First-principles data

trigonal Ge1 P1 in P-3m1, trigonal by r2SCAN+rVV10 -> reflectance (450 nm) 37 %, reflectance (550 nm) 37 %, reflectance (633 nm) 38 %, reflectance (650 nm) 38 %